Compound & Space group & System & Theory & Remark & Result \\
\hline
1T'-MoTe₂ & - & isolated Sn solute atom & r2SCAN+rVV10 & it replaces Te; with a chemical potential of -0.29 eV for the replaced atom & solution energy relative to the elemental solute 0.54 eV \\
NiCu₇ & Fm-3m & isolated Ga solute atom & r2SCAN meta-GGA & it replaces Cu; with a chemical potential of 0.0 eV for the replaced atom & solution energy relative to the elemental solute -0.71 eV \\
δ-Ni₂Si & - & isolated Pt solute atom & r2SCAN meta-GGA & it replaces Ni; with a chemical potential of -0.64 eV for the replaced atom & solution energy relative to the elemental solute -0.56 eV \\
oP10-FeB₄ & - & dilute niobium incorporated on the iron sublattice & r2SCAN meta-GGA & with a chemical potential of -0.53 eV for the replaced atom & solution energy relative to the elemental solute 0.39 eV \\
Ir3Si & I4/mcm & dilute B solute on Si's site & r2SCAN meta-GGA & with a chemical potential of -1.7 eV for the replaced atom & solution energy relative to the elemental solute 0.59 eV \\
rock salt VN & - & isolated In solute atom & r2SCAN meta-GGA & it replaces V; with a chemical potential of -1.42 eV for the replaced atom & solution energy relative to the elemental solute 3.11 eV \\
cubic Laves phase LaAl₂ & - & isolated Nb solute atom & r2SCAN meta-GGA & it replaces Al; with a chemical potential of -0.69 eV for the replaced atom & solution energy relative to the elemental solute 0.62 eV \\
Hf₂Ag & I4/mmm & isolated Cu solute atom & r2SCAN meta-GGA & it replaces Ag; with a chemical potential of -0.32 eV for the replaced atom & solution energy relative to the elemental solute -0.26 eV \\
Ni₂Ta₉S₆ & P-62m & isolated Si solute atom & r2SCAN meta-GGA & it replaces Ni; with a chemical potential of -0.58 eV for the replaced atom & solution energy relative to the elemental solute -1.13 eV \\
Sr₂CoScAsO₃ & P4/nmm & isolated Y solute atom & r2SCAN meta-GGA & it replaces Sc; with a chemical potential of -4.69 eV for the replaced atom & solution energy relative to the elemental solute -3.62 eV \\
hcp Al & P63/mmc & dilute Au solute & r2SCAN meta-GGA & it replaces Al & solution energy relative to the elemental solute -0.32 eV; volume change 0.3 Å³ per solute atom; strongest solute–vacancy binding energy among neighboring sites 0.24 eV \\
CrB-type TaB & - & isolated Cu solute atom & r2SCAN meta-GGA & it replaces B; with a chemical potential of -1.6 eV for the replaced atom & solution energy relative to the elemental solute 0.98 eV \\